{"formula": "RhCo2", "sg": "P4/nmm", "case": "(001) surface, 10.4 Å film", "xc": "HSE", "density of states within about 0.2 eV of the Fermi energy [states/eV per atom]": 0.551, "spin polarization ratio near the Fermi energy [%]": -56.50, "maximum site-projected spin moment [Bohr magnetons]": 2.164}
{"formula": "MgIn4Ga4", "sg": "I4/mmm", "case": "(001) surface, 9.4 Å film", "xc": "GAM", "remark": "doubtful", "density of states within about 0.2 eV of the Fermi energy [states/eV per atom]": 0.382}
{"formula": "NiPdSb (110) surface", "sg": "F-43m, cubic", "case": "6.2 Å thick film", "xc": "r2SCAN+rVV10", "density of states within about 0.2 eV of the Fermi energy [states/eV per atom]": 0.761}
{"formula": "Pd5Ag2", "sg": "C2/c", "case": "(110) surface, 9.0 Å film", "xc": "HSE", "density of states within about 0.2 eV of the Fermi energy [states/eV per atom]": 0.584}
{"formula": "Au2Ga2Y", "sg": "P4/nmm, tetragonal", "xc": "r2SCAN+SOC", "density of states within about 0.2 eV of the Fermi energy [states/eV per atom]": 0.425}
{"formula": "BiCaPd (110) surface", "sg": "F-43m, cubic", "case": "11.8 Å thick film", "xc": "HSE", "density of states within about 0.2 eV of the Fermi energy [states/eV per atom]": 0.396}
{"formula": "Ag3Al5", "sg": "Cm, monoclinic", "xc": "r2SCAN+SOC", "density of states within about 0.2 eV of the Fermi energy [states/eV per atom]": 0.239}
{"formula": "PS2Se3Y6 (010) surface", "sg": "C2/m, monoclinic", "case": "17.7 Å thick film", "xc": "GGA-PBEsol", "density of states within about 0.2 eV of the Fermi energy [states/eV per atom]": 0.435}
{"formula": "Pd5Pt4Zn (110) surface", "sg": "Pmmm, orthorhombic", "case": "4.5 Å thick film", "xc": "r²SCAN", "density of states within about 0.2 eV of the Fermi energy [states/eV per atom]": 1.488}
{"formula": "AsScTe", "case": "(010)-oriented film, thickness t ≈ 8 Å (ordered-cell indices), Sb substitution at the outermost As sites", "xc": "r²SCAN", "density of states within about 0.2 eV of the Fermi energy [states/eV per atom]": 0.741}
{"formula": "eta-AuSn4", "sg": "Ccce, orthorhombic", "xc": "vdW-DF-C09", "density of states within about 0.2 eV of the Fermi energy [states/eV per atom]": 0.443}
{"formula": "V3Ru3Ga2", "sg": "R3m", "case": "(11-20) surface, 4.2 Å film", "xc": "r²SCAN", "density of states within about 0.2 eV of the Fermi energy [states/eV per atom]": 0.753}
{"formula": "Ca5Pd4Ag", "sg": "P4/mmm", "case": "(110) surface, 9.9 Å film", "xc": "r2SCAN+SOC", "density of states within about 0.2 eV of the Fermi energy [states/eV per atom]": 0.335}
{"formula": "Cu3Ir (100) surface", "sg": "P4/nmm, tetragonal", "case": "5.4 Å thick film", "xc": "SG4", "density of states within about 0.2 eV of the Fermi energy [states/eV per atom]": 0.802}
{"formula": "AgHfPd2 (110) surface", "sg": "P4/mmm, tetragonal", "case": "9.6 Å thick film", "xc": "HSE12s", "density of states within about 0.2 eV of the Fermi energy [states/eV per atom]": 0.371}
{"formula": "CuHf5Zn4", "sg": "P4/mmm, tetragonal", "xc": "vdW-DF3-opt2", "density of states within about 0.2 eV of the Fermi energy [states/eV per atom]": 0.695}
{"formula": "GaIrZn (10-10) surface", "sg": "P-62m, hexagonal", "case": "20.5 Å thick film", "xc": "r²SCAN", "density of states within about 0.2 eV of the Fermi energy [states/eV per atom]": 0.376}
{"formula": "Cu2LaSi2Y (11-20) surface", "sg": "P-3m1, trigonal", "case": "6.2 Å thick film", "xc": "HSE", "remark": "doubtful: the cells may differ in a second way, such as a distortion that only some of them made, so their differences needn't come from the stated change", "density of states within about 0.2 eV of the Fermi energy [states/eV per atom]": 0.548}
{"formula": "NbCu2", "sg": "I4/mmm", "xc": "GGA-PBEsol", "density of states within about 0.2 eV of the Fermi energy [states/eV per atom]": 0.710, "⟨vF⟩ [10⁵ m/s]": 5.691, "arithmetic mean of the Voigt and Reuss shear moduli [GPa]": 58.81, "Young's modulus (Voigt–Reuss–Hill average) [GPa]": 158.7, "elastic constant C11 [GPa]": 231.6, "elastic constant C12 [GPa]": 143.9}
{"formula": "Al3Co2PtZr3 (10-10) surface", "sg": "P-62m, hexagonal", "case": "6.0 Å thick film", "xc": "rVV10", "density of states within about 0.2 eV of the Fermi energy [states/eV per atom]": 1.109}
{"formula": "O2Zr3 (10-11) surface", "sg": "R-3c, rhombohedral", "case": "9.2 Å thick film", "xc": "r²SCAN", "density of states within about 0.2 eV of the Fermi energy [states/eV per atom]": 0.549}
{"formula": "Zr2SeTe3", "sg": "P-3m1", "case": "sheet, 3 layers", "xc": "DFT-LDA", "density of states within about 0.2 eV of the Fermi energy [states/eV per atom]": 0.222}
{"formula": "Se3Ti2", "sg": "R-3c, rhombohedral", "xc": "DFT-LDA", "density of states within about 0.2 eV of the Fermi energy [states/eV per atom]": 0.789}
{"formula": "BaMg3", "sg": "Fm-3m", "case": "(110) surface, 5.5 Å film", "xc": "HSE", "remark": "doubtful", "density of states within about 0.2 eV of the Fermi energy [states/eV per atom]": 0.760}